Computed values

SevenNet-l3i5+D3(BJ) (machine-learned potential) run on rutile SnO2 (space group P42/mnm), +2% uniaxial strain along [001], other dimensions held (remark: without LO-TO splitting) finished: maximum zone-center phonon frequency (no LO-TO splitting) = 723 cm⁻¹ [experiment: unstrained SnO2 (rutile, P42/mnm): highest zone-centre phonon 782 cm⁻¹ (single crystal, B2g, Raman active)]
PET-OMat-S (machine-learned potential) run on palladium cobalt boride (PdCoB2) (space group Pmn21) (remark: without LO-TO splitting) finished: maximum zone-center phonon frequency (no LO-TO splitting) = 685 cm⁻¹